r2SCAN run on B1 ZrC, +2% uniaxial strain along [111] (remark: without LO-TO splitting) finished: highest Γ-point phonon frequency = 406 cm^-1; vs experiment: unstrained ZrC (Fm-3m): zone-centre TO phonon 13 THz (zone-centre optical mode, TO and LO not distinguished)
PBEsol run on nickel oxide (NiO) (#166), -1.5% uniaxial strain along [11-20] finished: maximum zone-centre vibrational frequency of the computational cell = 431.2 cm^-1, maximum spin magnetic moment on a single atom = 1.302 Bohr magnetons, strain energy = 1.082 meV atom⁻¹, axial stress under uniaxial loading (tensile positive) = -2.642 GPa; vs experiment: unstrained NiO (rhombohedral, R-3m): ordered moment 2 μB (for Ni, neutron diffraction)